First-principles data

r²SCAN predicts that Rb2NaCrF5 (rubidium sodium chromium fluoride) [No. 123] has a ΔEf of -2.89 eV atom⁻¹.